LAK on r2SCAN geometries gives an In atom (bonded to 5 O at 2.03 to 2.26 Å) in low-density amorphous InGaZnO$_4$ (4.75 g/cm³) (defect-free, quenched sample 8) (remark: such values missed their lab check, which had only other elements; a learned potential made the glass) a ¹¹⁵In C_Q of 221 MHz.
DFT-r2SCAN gives Mo at the (10-12)[1-210] symmetric tilt grain boundary in hcp Ru (substituting on the most open Ru site, one solute atom per 0.69 nm²) (remark: this method missed its lab check) an energy of the segregated solute minus that of the solute on a substitutional site in bulk Ru of -0.26 eV.
ωB97X-D3(BJ) gives gaseous RuH(O)3(OSi(OSiH3)3) (remark: a species has a lower, rearranged form) an electric dipole moment of 2.24 D.
DFT-HSE06 gives polar orthorhombic (Pca2_1) ZrO$_2$, Si on 6.25% of cation sites, dopants filling adjacent cation planes in turn, planes normal to the polar phase's c axis (stress-free, Zr30Si2O64 cell) (remark: not checked against measurements) a direction-averaged optical permittivity of 4.56.
r2SCAN+rVV10 predicts that a t-ZrO$_2$ (112) slab in vacuum (P42/nmc, 8 cation layers) (indexed on a 3.6 × 3.6 × 5.2 Å cell, with 3 HCl taken up on each face per 37 Å² cell) (remark: not checked against measurements; it may have no barrier to the lower form; only metastable) has a surface excess stress parallel to the cell edge of length 5.08 Å (positive values indicate tension) of -2.27 N/m, a surface stress component perpendicular to the 5.08 Å axis (positive in tension) of -0.25 N/m and a magnitude of the surface stress f$_{xy}$ (x along the 5.08 Å cell edge) of 0.38 N/m.
rev-vdW-DF2 gives CCHCHCHC adsorbed on Cu(111) a sum of net atomic Bader charges over the adsorbate of -0.89 e, an adsorption-induced work function change at a coverage of one adsorbate per 0.9 nm² of -0.57 eV and an upper end of the adsorbate's harmonic vibrational spectrum of 3088 cm-1.
one-shot HSE06 on r2SCAN+rVV10 orbitals and geometries predicts that an unsupported 8-cation-layer HfO$_2$ (110) slab cleaved from the monoclinic P21/c phase (with 3 × (O added as a peroxide) on each face per 38 Å² cell) (remark: this method missed its lab check; the k-mesh can miss a band edge) has a mean bulk-based ionization potential (IP) of the top and bottom surfaces of 8.72 eV.
ωB97M-V//ωB97X-D3(BJ) gives the ionizing electron–IrF(CO) collision in the gas phase that yields the IrF cation, a neutral CO fragment and 2 free electrons (remark: not checked against measurements) a reaction threshold energy from thermochemistry at 0 K of 11.89 eV.
rev-vdW-DF2 on r2SCAN+rVV10 geometries gives the reaction Si-O + HF → Si-F + H-O of one molecule with one Si-O bond in OSG (SiCOH) with one methyl group per three Si atoms (modeled as Si$_{30}$C$_{10}$O$_{55}$H$_{30}$) (at one 1.61 Å bond picked as typical, with the attacked Si bonded to 4 O, and the leaving O to 2 Si at an angle of 132° to the bond) (remark: barely checked against measurements; the glass is a bond-switching model; probably about 0.2 eV too low, to judge by coupled cluster on molecules; the highest of 2 saddles) a transition state energy E$_{TS}$ (referenced to the free gas and pristine glass) of 0.95 eV and an energy barrier relative to the most stable pre-reaction complex at the bond of 1.34 eV.
harmonic transition-state theory on RPBE//rev-vdW-DF2 predicts that the reaction CHCHC* → CHC* + CH* on Rh(111) precovered with 4.0 N per nm² (1.01 nm² cell) has a log10(k$_f$/s⁻¹) at 200 °C of 0.8, a log10(k$_f$/s⁻¹) at 300 °C of 3.1, a log10(k$_f$/s⁻¹) at 400 °C of 4.6 and a log10 of the reverse rate constant in s⁻¹ at 300 °C, per site at unit coverages of 4.3.
r2SCAN+rVV10 gives the etch reaction NiF2(s) + CH4(g) → NiF(CH3)(g) + HF(g) of NiF$_2$(s) in P42/mnm a total reaction energy per atom removed of 4.83 eV.
LAK + Landauer transport gives grain-boundary F in bcc Mo (Σ5 (001) twist) (interstitial, 1.01 solute atoms per nm²) (remark: the same calculation in r2SCAN missed its lab check on pure metals' clean boundaries; may not be converged) a RA_doped − RA_clean of 0.1 fΩ m², an AR of 1.29 fΩ m², an electron reflection coefficient R (mean) of 60.7 % and a G/A (Landauer) of 0.4701 ×10¹⁵ S/m².